First-principles data

At the harmonic transition-state theory on RPBE//rev-vdW-DF2 level, the reaction MoO2(NH)* → MoO2N* + H* on Mo/N-terminated β-Mo2N(001) shows a log10 of the forward rate constant in s⁻¹ (200 °C) of 1.2, a log10 of the forward rate constant in s⁻¹ (300 °C) of 3.3, a log10 of the forward rate constant in s⁻¹ (400 °C) of 4.8 and a log10 of the backward rate constant in s⁻¹ (300 °C, per site at unit coverages) of 3.3.
According to harmonic transition-state theory on rev-vdW-DF2, splitting of chemisorbed MoBr3 into adsorbed MoBr2 and a bromine adatom on Si-terminated Mo3Si(110) (remark: this method missed its lab check on barriers) has a log10 of the forward rate constant in s⁻¹ (200 °C) of 10.6, a log10 of the forward rate constant in s⁻¹ (300 °C) of 10.9, a log10 of the forward rate constant in s⁻¹ (400 °C) of 11.1 and a log10 of the backward rate constant in s⁻¹ (300 °C, per site at unit coverages) of 10.9.
At the harmonic transition-state theory on RPBE//rev-vdW-DF2 level, the WO2Cl2* + Si* -> WO2Cl* + SiCl* step on the Si-terminated tetragonal WSi2(112) slab (remark: the surface itself rearranges) shows a log10 of the forward rate constant in s⁻¹ (200 °C, per site at unit coverages) of 5.4, a log10 of the forward rate constant in s⁻¹ (300 °C, per site at unit coverages) of 6.7, a log10 of the forward rate constant in s⁻¹ (400 °C, per site at unit coverages) of 7.6 and a log10 of the backward rate constant in s⁻¹ (300 °C, per site at unit coverages) of 2.5.
According to harmonic transition-state theory on optB88-vdW//rev-vdW-DF2, the reaction cyclo[CH2CH2CH2CH2CH2]* → cyclo[CH2CH2CH2CH2CH]* + H* on N-terminated ε-TaN(10-11) (remark: the same calculation in rev-vdW-DF2 missed its lab check on barriers) has a log10 of the forward rate constant in s⁻¹ (200 °C) of 9.4, a log10 of the forward rate constant in s⁻¹ (300 °C) of 9.8, a log10 of the forward rate constant in s⁻¹ (400 °C) of 10.2, a log10 of the backward rate constant in s⁻¹ (300 °C, per site at unit coverages) of 1.5 and a log10 of the reaction probability per collision from the gas (300 °C) of -0.1.
According to harmonic transition-state theory on optB88-vdW//rev-vdW-DF2, CH2CHCH(ads) → CH2CHC(ads) + H(ads) on the Rh(111) surface (remark: the same calculation in rev-vdW-DF2 missed its lab check on barriers) has a log10 of the forward rate constant in s⁻¹ (200 °C) of 9.9, a log10 of the forward rate constant in s⁻¹ (300 °C) of 10.4, a log10 of the forward rate constant in s⁻¹ (400 °C) of 10.8 and a log10 of the backward rate constant in s⁻¹ (300 °C, per site at unit coverages) of 8.4.
At the harmonic transition-state theory on rev-vdW-DF2 level, decomposition of adsorbed CH3NCH2 to adsorbed CH3N and adsorbed CH2 on Ni/Si-terminated NiSi(111) (remark: this method missed its lab check on barriers) shows a log10 of the forward rate constant in s⁻¹ (200 °C) of 2.1, a log10 of the forward rate constant in s⁻¹ (300 °C) of 4.2, a log10 of the forward rate constant in s⁻¹ (400 °C) of 5.7, a log10 of the backward rate constant in s⁻¹ (300 °C, per site at unit coverages) of 1.0 and a log10 of the reaction probability per collision from the gas (300 °C) of 0.0.
At the harmonic transition-state theory on RPBE//rev-vdW-DF2 level, the decomposition of adsorbed Ta(N(CH3)2) to an adsorbed Ta atom and adsorbed N(CH3)2 on the Si-terminated (10-12) surface of TaSi2 (remark: the surface itself rearranges) shows a log10 of the forward rate constant in s⁻¹ (200 °C) of -3.6, a log10 of the forward rate constant in s⁻¹ (300 °C) of -1.0, a log10 of the forward rate constant in s⁻¹ (400 °C) of 0.9 and a log10 of the backward rate constant in s⁻¹ (300 °C, per site at unit coverages) of 10.7.
According to harmonic transition-state theory on r²SCAN+rVV10//rev-vdW-DF2, the dissociation of adsorbed cyclo[C(CH2CH3)(SiH3)CHCHCHCH] into adsorbed EtCp and SiH3 on the Ru/Si-terminated (110) surface of CsCl-type RuSi (remark: the same calculation in rev-vdW-DF2 missed its lab check on barriers; it probably has a faster way to split) has a log10 of the forward rate constant in s⁻¹ (200 °C) of 2.2, a log10 of the forward rate constant in s⁻¹ (300 °C) of 4.4, a log10 of the forward rate constant in s⁻¹ (400 °C) of 6.0, a log10 of the backward rate constant in s⁻¹ (300 °C, per site at unit coverages) of 3.7 and a log10 of the reaction probability per collision from the gas (300 °C) of 0.0.
At the harmonic transition-state theory on rev-vdW-DF2 level, the elementary step C5H6* → C5H5* + H* on the Co/Si-terminated (100) surface of CoSi (remark: this method missed its lab check on barriers) shows a log10 of the forward rate constant in s⁻¹ (200 °C) of 7.9, a log10 of the forward rate constant in s⁻¹ (300 °C) of 9.0, a log10 of the forward rate constant in s⁻¹ (400 °C) of 9.7, a log10 of the backward rate constant in s⁻¹ (300 °C, per site at unit coverages) of 8.3 and a log10 of the reaction probability per collision from the gas (300 °C) of 0.0.
At the harmonic transition-state theory on RPBE//rev-vdW-DF2 level, the reaction Cu(hfac)(cod)* + O* → Cu(CF3C(O)CC(CF3)O)(cod)* + OH* on Cu(111) (cod: 1,5-cyclooctadiene, hfac: hexafluoroacetylacetonate) (remark: the barrier may be too low, as DFT didn't follow the whole path) shows a log10 of the forward rate constant in s⁻¹ (200 °C, per site at unit coverages) of 4.8, a log10 of the forward rate constant in s⁻¹ (300 °C, per site at unit coverages) of 6.2, a log10 of the forward rate constant in s⁻¹ (400 °C, per site at unit coverages) of 7.1 and a log10 of the backward rate constant in s⁻¹ (300 °C, per site at unit coverages) of 9.5.
At the harmonic transition-state theory on optB88-vdW//rev-vdW-DF2 level, splitting of chemisorbed CH2C(CH2)C(CH2)CH2 into adsorbed CH2C(CH)C(CH2)CH2 and a hydrogen adatom on Al-terminated RuAl(100) (remark: the same calculation in rev-vdW-DF2 missed its lab check on barriers) shows a log10 of the forward rate constant in s⁻¹ (200 °C) of -5.6, a log10 of the forward rate constant in s⁻¹ (300 °C) of -2.4, a log10 of the forward rate constant in s⁻¹ (400 °C) of -0.1 and a log10 of the backward rate constant in s⁻¹ (300 °C, per site at unit coverages) of 7.4.
According to harmonic transition-state theory on RPBE//rev-vdW-DF2, splitting of chemisorbed SiCl2F2 into adsorbed SiClF2 and a chlorine adatom on Si-terminated NiSi2(111) (remark: the reactant is unbound in this method, so this means little) has a log10 of the forward rate constant in s⁻¹ (200 °C) of 1.9, a log10 of the forward rate constant in s⁻¹ (300 °C) of 3.7 and a log10 of the forward rate constant in s⁻¹ (400 °C) of 5.0.
According to harmonic transition-state theory on RPBE//rev-vdW-DF2, AlHCl* -> AlH* + Cl* on γ-TiAl(110) with Al termination has a log10 of the forward rate constant in s⁻¹ (200 °C) of 9.4, a log10 of the forward rate constant in s⁻¹ (300 °C) of 10.0, a log10 of the forward rate constant in s⁻¹ (400 °C) of 10.4 and a log10 of the backward rate constant in s⁻¹ (300 °C, per site at unit coverages) of 11.8.
According to harmonic transition-state theory on optB88-vdW//rev-vdW-DF2, the reaction Al(iPr-amd)(CH3)2* → Al(iPr-amd)(CH3)* + CH3* on Al-terminated θ-CuAl2(001) (iPr-amd: N,N'-diisopropylacetamidinate) (remark: the same calculation in rev-vdW-DF2 missed its lab check on barriers; the barrier may be too low, as DFT didn't follow the whole path) has a log10 of the forward rate constant in s⁻¹ (200 °C) of 8.9, a log10 of the forward rate constant in s⁻¹ (300 °C) of 9.8, a log10 of the forward rate constant in s⁻¹ (400 °C) of 10.4, a log10 of the backward rate constant in s⁻¹ (300 °C, per site at unit coverages) of 6.4 and a log10 of the reaction probability per collision from the gas (300 °C) of -2.3.
At the harmonic transition-state theory on RPBE//rev-vdW-DF2 level, the reaction HF* + O* → OH* + F* on Ru(0001) shows a log10 of the forward rate constant in s⁻¹ (200 °C, per site at unit coverages) of 9.6, a log10 of the forward rate constant in s⁻¹ (300 °C, per site at unit coverages) of 9.9, a log10 of the forward rate constant in s⁻¹ (400 °C, per site at unit coverages) of 10.1 and a log10 of the backward rate constant in s⁻¹ (300 °C, per site at unit coverages) of 11.8.
According to harmonic transition-state theory on r²SCAN+rVV10//rev-vdW-DF2, the reaction CH2NH* → CH2* + NH* on Si-terminated CoSi2(111) (remark: the same calculation in rev-vdW-DF2 missed its lab check on barriers; the barrier may be too low, as DFT didn't follow the whole path) has a log10 of the forward rate constant in s⁻¹ (200 °C) of 2.6, a log10 of the forward rate constant in s⁻¹ (300 °C) of 4.5, a log10 of the forward rate constant in s⁻¹ (400 °C) of 5.9, a log10 of the backward rate constant in s⁻¹ (300 °C, per site at unit coverages) of 7.0 and a log10 of the reaction probability per collision from the gas (300 °C) of 0.0.
At the harmonic transition-state theory on RPBE//rev-vdW-DF2 level, the reaction Ti(N(CH3)2)2(Cp)* → Ti(N(CH3)2)(Cp)* + N(CH3)2* on Si-terminated C49-TiSi2(021) (axes a < c < b) (remark: the saddle has no imaginary mode on a rigid slab) shows a log10 of the forward rate constant in s⁻¹ (200 °C) of 12.3, a log10 of the forward rate constant in s⁻¹ (300 °C) of 12.3, a log10 of the forward rate constant in s⁻¹ (400 °C) of 12.4 and a log10 of the backward rate constant in s⁻¹ (300 °C, per site at unit coverages) of 4.7.
According to harmonic transition-state theory on r²SCAN+rVV10//rev-vdW-DF2, the reaction Ir(cyclo[CH2CHCHCHCHCH])(EtCp)* → Ir(EtCp)* + cyclo[CH2CHCHCHCHCH]* on Ir(211) (remark: the same calculation in rev-vdW-DF2 missed its lab check on barriers; close to its periodic image, so may depend on the cell's size; an earlier saddle may be higher) has a log10 of the forward rate constant in s⁻¹ (200 °C) of 11.7, a log10 of the forward rate constant in s⁻¹ (300 °C) of 11.9, a log10 of the forward rate constant in s⁻¹ (400 °C) of 12.0 and a log10 of the backward rate constant in s⁻¹ (300 °C, per site at unit coverages) of 5.1.
At the harmonic transition-state theory on rev-vdW-DF2 level, the reaction Ni(CH2CHCH2)(Cp)* + H* → Ni(CH2CHCH2)* + CpH* on Ni-terminated δ-Ni2Si(100) (axes b < a < c) (remark: this method missed its lab check on barriers) shows a log10 of the forward rate constant in s⁻¹ (200 °C, per site at unit coverages) of 6.1, a log10 of the forward rate constant in s⁻¹ (300 °C, per site at unit coverages) of 7.2, a log10 of the forward rate constant in s⁻¹ (400 °C, per site at unit coverages) of 8.0 and a log10 of the backward rate constant in s⁻¹ (300 °C, per site at unit coverages) of 4.4.
At the harmonic transition-state theory on r²SCAN+rVV10//rev-vdW-DF2 level, CH3O(ads) → HCHO(ads) + H(ads) on NiAl(110) with mixed Al/Ni termination (remark: the same calculation in rev-vdW-DF2 missed its lab check on barriers) shows a log10 of the forward rate constant in s⁻¹ (200 °C) of 0.7, a log10 of the forward rate constant in s⁻¹ (300 °C) of 2.7, a log10 of the forward rate constant in s⁻¹ (400 °C) of 4.1 and a log10 of the backward rate constant in s⁻¹ (300 °C, per site at unit coverages) of 7.0.
According to harmonic transition-state theory on optB88-vdW//rev-vdW-DF2, the reaction AlFI* → AlF* + I* on Al/Co-terminated CoAl(110) (remark: the same calculation in rev-vdW-DF2 missed its lab check on barriers; a bond is so stretched that an adsorbate may be little more than its pieces) has a log10 of the forward rate constant in s⁻¹ (200 °C) of 10.8, a log10 of the forward rate constant in s⁻¹ (300 °C) of 11.2 and a log10 of the forward rate constant in s⁻¹ (400 °C) of 11.4.
At the harmonic transition-state theory on RPBE//rev-vdW-DF2 level, the reaction CH2CHC(O)CHCHCHCH* → CH2CHC(O)CHCHCHC* + H* on Ni(111) (remark: close to its periodic image, so may depend on the cell's size) shows a log10 of the forward rate constant in s⁻¹ (200 °C) of 7.5, a log10 of the forward rate constant in s⁻¹ (300 °C) of 8.5, a log10 of the forward rate constant in s⁻¹ (400 °C) of 9.2 and a log10 of the backward rate constant in s⁻¹ (300 °C, per site at unit coverages) of 8.1.
According to harmonic transition-state theory on optB88-vdW//rev-vdW-DF2, the conversion of Ta(CH3CH(CH2)CH3)I4* + H* to TaI4* + CH3CH(CH3)CH3* over the Al-terminated (110) surface of Al3Ta (remark: the same calculation in rev-vdW-DF2 missed its lab check on barriers) has a log10 of the forward rate constant in s⁻¹ (200 °C, per site at unit coverages) of 8.1, a log10 of the forward rate constant in s⁻¹ (300 °C, per site at unit coverages) of 9.0, a log10 of the forward rate constant in s⁻¹ (400 °C, per site at unit coverages) of 9.6 and a log10 of the backward rate constant in s⁻¹ (300 °C, per site at unit coverages) of -6.2.
According to harmonic transition-state theory on r²SCAN+rVV10//rev-vdW-DF2, Al(C2H5)2* + RhCl(CO)2* → Al(C2H5)2Cl* + Rh(CO)2* on RhAl(110) (Al/Rh termination) (remark: the same calculation in rev-vdW-DF2 missed its lab check on barriers) has a log10 of the forward rate constant in s⁻¹ (200 °C, per site at unit coverages) of 9.9, a log10 of the forward rate constant in s⁻¹ (300 °C, per site at unit coverages) of 10.7, a log10 of the forward rate constant in s⁻¹ (400 °C, per site at unit coverages) of 11.2 and a log10 of the backward rate constant in s⁻¹ (300 °C, per site at unit coverages) of 4.2.